| compound | space group | method | density of states N(E) averaged over approximately E_F ± 0.2 eV [states/eV per atom] |
|---|---|---|---|
| C4 Nb4 Ti1 | I4/m, #87 | r2SCAN-L | 0.476 |